Calculated properties

* YAG (Al5Y3O12) in Ia-3d, Al-site Au (Au_Al), Wyckoff position 24d, coordinated by 4 O at an average distance of 1.77 Å: DD-RSH-CAM (remark: this charge state isn't settled) distance from the Au atom to its nearest neighbour, O (charge +4) 1.91 Å, displacement of the Au atom from the lattice site (charge +4) 1.14 Å, distance from the Au atom to its nearest neighbour, O (charge +1) 1.89 Å, displacement of the Au atom from the lattice site (charge +1) 0.79 Å, distance from the Au atom to its nearest neighbour, O (charge 0) 1.89 Å, displacement of the Au atom from the lattice site (charge 0) 0.77 Å
* tetragonal TiBaO3, Ba-site Au (Au_Ba): DFT-r2SCAN (remark: the perfect host is probably unstable at 0 K) distance from the Au atom to its nearest neighbour, O (charge +1) 2.00 Å, displacement of the Au atom from the lattice site (charge +1) 1.42 Å, distance from the Au atom to its nearest neighbour, O (charge -1) 2.59 Å, displacement of the Au atom from the lattice site (charge -1) 0.28 Å
* trigonal NbLiO3, Nb-site Au (Au_Nb): DFT-r2SCAN (remark: this charge state isn't settled) distance from the Au atom to its nearest neighbour, O (charge +4) 1.96 Å, displacement of the Au atom from the lattice site (charge +4) 0.46 Å, distance from the Au atom to its nearest neighbour, O (charge +3) 1.98 Å, displacement of the Au atom from the lattice site (charge +3) 0.21 Å, distance from the Au atom to its nearest neighbour, O (charge +2) 1.97 Å, displacement of the Au atom from the lattice site (charge +2) 0.19 Å
* HfO2 in P42/nmc, interstitial Au: DFT-HSE06 (remark: this charge state isn't settled) distance from the Au atom to its nearest neighbour, O (charge +4) 1.95 Å, distance from the Au atom to its nearest neighbour, O (charge +3) 1.94 Å, distance from the Au atom to its nearest neighbour, O (charge +1) 2.27 Å, distance from the Au atom to its nearest neighbour, O (charge -1) 2.50 Å, distance from the Au atom to its nearest neighbour, O (charge -3) 2.44 Å
* Aurivillius-phase Ta2Bi2SrO9 in Cmc2_1, Bi-site Au (Au_Bi): DFT-HSE06 distance from the Au atom to its nearest neighbour, O (charge 0) 1.97 Å, displacement of the Au atom from the lattice site (charge 0) 1.08 Å, distance from the Au atom to its nearest neighbour, O (charge -2) 2.37 Å, displacement of the Au atom from the lattice site (charge -2) 0.19 Å
* ZrHfO4 in Cmmm, Au at an interstitial site (Au_i): DFT-HSE06 distance from the Au atom to its nearest neighbour, O (charge +5) 1.96 Å, distance from the Au atom to its nearest neighbour, O (charge +3) 1.96 Å, distance from the Au atom to its nearest neighbour, O (charge +1) 2.00 Å, distance from the Au atom to its nearest neighbour, O (charge -1) 2.34 Å